Simulation summary

Crystal	System	Method	Remark	Minimum segregation energy over all sites, relative to a substitutional site in bulk Mo (negative if bound) [eV]
bcc Mo symmetric tilt Σ9 (114)/[1-10] GB with Ge solute	0.84 nm² per solute atom	r2SCAN	this method missed its lab check	-1.18